Calculated properties

formula	symmetry	method	result
orthorhombic CaNiIn2	Cmcm	r²SCAN	volume 21.3 Å3/atom
cubic YMn7O12	Im-3	r²SCAN+U	real part ε1 of the complex permittivity for 633 nm light 0.99; ε″(633 nm) 1.2
orthorhombic ScNiRhPt	Pmmm	r²SCAN	reflectivity at 450 nm 58 %; reflectivity at 550 nm 54 %; reflectivity at 633 nm 53 %; reflectivity at 650 nm 54 %
orthorhombic FeCo3Ge	Cmcm	r²SCAN	Fe-site Vzz -1.56 ×10²¹ V/m²; (Vxx − Vyy)/Vzz at the Fe site 0.12; Ge-site Vzz 0.66 ×10²¹ V/m²; (Vxx − Vyy)/Vzz at the Ge site 0.67; Ge quadrupolar coupling constant CQ (absolute value) 3.15 MHz; maximum germanium nuclear quadrupole resonance (NQR) frequency 0.505 MHz
orthorhombic LaInTe2	Amm2	r²SCAN+rVV10	Bader partial charge averaged over La sites 1.63 e; Bader partial charge averaged over In sites 0.37 e; Bader partial charge averaged over Te sites -1.00 e
orthorhombic AgCuPO4	Pbca	r²SCAN+U	energy above hull (E_hull) 5 meV atom⁻¹; theoretical density 5.24 g/cm^3
orthorhombic CaSn4Te5	Immm	r²SCAN+rVV10	formation enthalpy -0.59 eV atom⁻¹
monoclinic BaAlSbSe4	P21/m	r²SCAN+rVV10	elastic tensor component C46 -3.6 GPa